At the LDA level, Fe2TeS6 (space group No. 136) (P = 10 GPa) shows a N(E) within ~0.4 eV of EF of 0.713 states/eV per atom, a near-EF spin polarization of -7.28 % and a maximum local spin moment of 1.000 Bohr magnetons. At the GGA-PBEsol level, In3Ag13 (space group No. 38) (-1% [100] uniaxial strain) shows a N(E) within ~0.4 eV of EF of 0.298 states/eV per atom, a strain-induced change in total energy of 0.328 meV atom⁻¹ and a uniaxial tensile stress (negative in compression) of -0.581 GPa. At the r2SCAN+rVV10 level, In4AuNi7 (space group No. 187) shows a N(E) within ~0.4 eV of EF of 0.707 states/eV per atom. At the r2SCAN+D3(BJ) level, 4Ha-tantalum diselenide (+4.5% (0001) biaxial strain, out-of-plane dimension fixed) shows a N(E) within ~0.4 eV of EF of 0.698 states/eV per atom, a strain-induced change in total energy of 57.40 meV atom⁻¹ and an average in-plane stress (tensile positive) of 8.573 GPa. At the LDA level, CuCo6Ti5 (space group No. 71) shows a N(E) within ~0.4 eV of EF of 0.932 states/eV per atom. According to GGA-PBEsol, TaTcIrAl (space group P42/mmc) has a N(E) within ~0.4 eV of EF of 0.173 states/eV per atom and a configurational energy (F-43m ordering taken as zero) of 47.61 meV atom⁻¹. At the r2SCAN+D4 level, InCuSbSe4 (space group No. 74) (in the CuInSbS4 lattice) shows a N(E) within ~0.4 eV of EF of 0.230 states/eV per atom. At the r²SCAN level, Fe13Ge3 (space group No. 221) shows a N(E) within ~0.4 eV of EF of 0.667 states/eV per atom, a near-EF spin polarization of -42.28 % and a maximum local spin moment of 2.761 Bohr magnetons. At the GGA-PBEsol level, NpLi3S4 (space group No. 47) shows a N(E) within ~0.4 eV of EF of 0.830 states/eV per atom, a near-EF spin polarization of 78.52 %, a maximum local spin moment of 2.358 Bohr magnetons and a configurational energy (Fmmm ordering taken as zero) of 99.53 meV atom⁻¹. According to GGA-PBEsol, SnCd5S2Se4 (space group C2/m) (on the lattice of SnGe5S2Se4) has a N(E) within ~0.4 eV of EF of 0.103 states/eV per atom. At the HSE level, Y3As2Bi (space group No. 164) (P-3m1-ordered, unlike-pair fraction 17%) shows a N(E) within ~0.4 eV of EF of 0.105 states/eV per atom. At the WC level, Al6NiTi (space group No. 5) (-2.4% [100] uniaxial strain) shows a N(E) within ~0.4 eV of EF of 0.403 states/eV per atom.